Simulation summary

The reaction O-Sb(NMe2)2* + H2O → O-Sb(NMe2)(OH)* + HNMe2 (co-reactant's ligand exchange; following O-H* + Sb(NMe2)3 → O-Sb(NMe2)2* + HNMe2; the grafted Sb is bonded to one O of the surface) on silanol-terminated SiO2(101) in the α-cristobalite structure, α_OH = 4.9 OH/nm² (single silanols only) (in-plane supercell area 1.63 nm²) was studied in r2SCAN+rVV10 (remark: the saddle covers only a later part of the step), where its Bader charge of the reacting Sb atom at the transition state equals 1.84 e and its Bader charge of the reacting N atom at the transition state equals -1.18 e.